First-principles data

At the optB88-vdW//rev-vdW-DF2 level, the reaction COOH* → CO2* + H* on Rh(211) precovered with 5.6 CO per nm² (1.07 nm² cell) (remark: the same calculation in rev-vdW-DF2 missed its lab check on clean surfaces' barriers; the barrier may be too high, as the path starts above the reactants' lowest state) shows an intrinsic activation energy of the surface step, from the adsorbed reactant of 1.03 eV and a reverse activation barrier from the separately adsorbed products of 0.98 eV. According to LAK on r²SCAN geometries, a Zn atom (bonded to 4 O; 3.07 Å from the defect) at an O vacancy holding one H (charge -1; as H on metal; the missing O was bonded to 1 In, 1 Ga and 2 Zn; nearest metals Zn at 1.6 Å, Zn at 1.8 Å, Ga at 2.2 Å, In at 2.3 Å and Zn at 2.6 Å) in amorphous In-Ga-Zn oxide (In:Ga:Zn = 1:3:6) (remark: such values missed their lab check; a learned potential made the glass; it may ionize in a larger cell; metals trap two of the electrons, and in HSE06 such forms are almost never as stable as charge +1) has a ⁶⁷Zn quadrupole coupling C_Q (eQV_zz/h) of 14.2 MHz. At the rev-vdW-DF2 level, the band of the skeletal bend at CH bonded to two C and Ru (the lower in wavenumber of 2 such; one mode per cell) at the reacting site before the step C5H5* → C5H4* + H* (earlier: Cp is adsorbed alone) on bare (0001)-oriented Ru (cell area 1.0 nm²) (remark: such values missed their lab check in r2SCAN+rVV10) shows a harm. freq. of 577 cm^-1. According to optB86b-vdW on r²SCAN geometries, Sn impurity in RhSi (space group #62) (element-rich limits at μ_i = μ_i(pure element) or where a vacancy formation energy reaches zero, other compounds neglected) (remark: the same calculation in r2SCAN missed its lab check) has a Q (V_Si mechanism, equilibrium, Rh-rich, from the most stable site) of 2.57 eV and an activation energy for Si-vacancy-mediated diffusion at equilibrium under Si-rich conditions, referenced to the most stable site of 4.13 eV. According to PBEsol (partly with r²SCAN force constants) + T-matrix and Boltzmann transport, the Pt_Zn defect in B4 ZnO (charge state -1, 1 unpaired electron, off-center Pt, free-carrier scattering neglected, defect concentration 1×10²⁰ cm⁻³) (remark: the same calculation in r2SCAN missed its lab check on dopants that give free carriers; the defect's scattering is probably a little low; leaves out scattering by the defect's spin or reorientation; the longest shear waves are probably too slow) has a mode-averaged phonon-defect scattering rate at ν = 0.5 THz of 0.37 ns⁻¹ and a mode-averaged phonon-defect scattering rate at ν = 1 THz of 160 ns⁻¹. At the r²SCAN level, cleavage along the (101) plane of Ga2O3 (space group #12) (β-Ga2O3 structure, b < c < a, β = 104°, corrugated cleavage with an interlock depth of 1.27 Å, both surfaces Ga-terminated) shows a longitudinal elastic constant normal to the plane of 344 GPa. At the harmonic transition-state theory on rev-vdW-DF2 level, the dissociation of Si2Cl6* into SiCl2SiCl3* and Cl* on the Si-terminated Mo3Si(110) surface precovered with 8.9 Si atoms/nm² (surface cell area 1.35 nm²) (remark: this method missed its lab check on clean surfaces' barriers; the saddle is mainly another motion than the bond's breaking; may be too fast, as any rise to the separated fragments isn't counted) shows a log10 k_f(200 °C) in s⁻¹ of 6.9, a log10 k_f(300 °C) in s⁻¹ of 7.8, a log10 k_f(400 °C) in s⁻¹ of 8.4 and a log10 of the reactive sticking probability at 300 °C of -4.4. According to r²SCAN ΔSCF on r²SCAN+rVV10 geometries, a Cl atom (bonded to Hf; one of 3 alike) of intact adsorbed HfCl4 on bare (111) slab of bixbyite-phase In2O3 (surface coverage 0.56 nm⁻²) (remark: its lab check passed, but had no case like this; partly dissociated, with a bond stretched by over 18%; at best metastable, as a reacted form is lower) has an E_B(Cl 2p3/2) (adsorbate-free surface E_vac = 0, calibrated to one experimental line) of 203.81 eV. At the PBE0-D3(BJ)//ωB97X-D3(BJ) level, the gas-phase dissociative ionization e⁻ + YCl2(NMe2) → YCl(NMe2) + Cl⁺ + 2 e⁻ (remark: not checked against measurements) shows a reaction threshold energy from thermochemistry at 0 K of 18.32 eV. According to HSE06 on r²SCAN geometries, an In atom (bonded to 5 O; to 4 O without the defect; 3.30 Å from the defect) at an O vacancy (charge +2; the missing O was bonded to 2 In and 2 Zn; nearest metals Zn at 2.4 Å, In at 2.6 Å, Zn at 2.6 Å, In at 2.7 Å and In at 3.3 Å) in a-InGaZnO (In:Ga:Zn = 5:1:3) (remark: such values missed their lab check, which had only other elements; a learned potential made the glass; includes a lasting rearrangement of the glass) has an indium-115 quadrupolar coupling C_Q of 213 MHz. At the r²SCAN level, an O atom (bonded to 1 In and 3 Zn; 3.86 Å from the defect) at an O vacancy holding one H (charge -1; as H on metal; the missing O was bonded to 1 In and 3 Zn; nearest metals Zn at 1.7 Å, Zn at 1.9 Å, In at 2.1 Å, Zn at 2.6 Å and Zn at 2.9 Å) in a-In-Zn-O (cation ratio In:Zn = 1:5) (remark: such values missed their lab check; a learned potential made the glass; it may ionize in a larger cell; metals trap two of the electrons, and in HSE06 such forms are almost never as stable as charge +1) shows an electric quadrupole coupling constant C_Q of the O-17 nucleus of -2.73 MHz and an EFG asymmetry parameter η of 0.19. According to HSE06-D3(BJ)//r²SCAN+rVV10, the ligand transfer F* + CCl4 → Cl* + CFCl3, which hands Cl to a top Si atom (originally bonded to 3 O and 1 F) on low-cristobalite SiO2(101) with 4.9 F per nm² (1.63 nm² surface cell) (remark: not checked against measurements) has an adsorption energy before reaction (negative if bound) of -0.37 eV, a reaction energy ΔE = E(separated products) − E(separated reactants) of 0.23 eV, a reaction energy to the adsorbed products, referenced to the separated reactants, excluding desorption of -0.11 eV and a desorption energy of the volatile product of 0.35 eV. According to r²SCAN, the O_i defect in HfZrO4 (space group #7) (net magnetization 0 μB (q = +2), 1 μB (q = +1), metastable geometry for q = +1) (remark: one charge is never the lowest (negative U); this method missed its lab check) has a (+1/+2) level relative to the valence band maximum of 0.46 eV and a (+1/+2) level's depth below the conduction band minimum of 4.00 eV. According to PBEsol (partly with r²SCAN force constants) + T-matrix, As on Al's site in α-Al2O3 (space group R-3c) (charge +2) (remark: not checked against measurements; the defect's scattering is probably a little low; a charged defect's resonance can depend on the cell's size) has a first (lowest) phonon-scattering resonance frequency, from phase shifts, whether sharp or broad of 10 THz. At the BEEF-vdW on rescaled rev-vdW-DF2 geometries level, the surface-bound P atom on a slab of Ti5Si3(0001) with Si and Ti in the top layer (P at 2.1 at./nm², strongest binding site) (remark: the same calculation in rev-vdW-DF2 missed its lab check on pure metals) shows a P chemisorption energy (gas ref. PH3 − 3/2 H2, exothermic negative) of -1.90 eV. At the DD-PBE0 on r²SCAN+rVV10 geometries level, rutile TiO2 with 4 interstitial H and 1 Ti vacancy in 16 formula units (lowest-energy config. found, stress σ = 0, s.g. P1) (remark: not checked against measurements; the rutile cell can't hold a distortion that may lower it) shows a theoretical bandgap energy of 3.21 eV.